Compound & Case & Method & Remark & Core-level Al 2p3/2 binding-energy shift (relative to the substrate's own line) [eV] \\
\hline
bare α-Al2O3(0001) & surface Al atom (bonded to 3 O, and to N of the adsorbate; 0.4 Å above the adsorbate-free surface's top heavy atom) beside intact adsorbed SiH3(NiPr2), coverage 0.73 per nm² & HSE06 ΔSCF on r2SCAN+rVV10 geometries & its lab check passed, but had no case like this; at best metastable, as a reacted form is lower & -0.39 \\